formula & case & theory & result \\
\hline
gaseous CuCl(NMe3) & - & PBE0-D3(BJ) & Cu-Cl distance (centre to ligand) 2.060 Å; Cu-N distance (centre to ligand) 1.937 Å; intrinsic atomic orbital charge on the central Cu 0.52 e; Bader charge on the central Cu 0.50 e \\
the reactant complex of the gas-phase insertion CuCl + SiH2 → Cu(SiH2Cl) & singlet & ωB97X-D3(BJ) & Cu-Cl distance (bond that the reaction breaks) 2.10 Å; Cu-Cl Mayer bond order (bond that the reaction breaks) 0.98; Cu-Si distance (bond that the reaction forms) 2.17 Å; Cu-Si Mayer bond order (bond that the reaction forms) 1.07; Si-Cl distance (bond that the reaction forms) 4.27 Å; Si-Cl Mayer bond order (bond that the reaction forms) 0.07 \\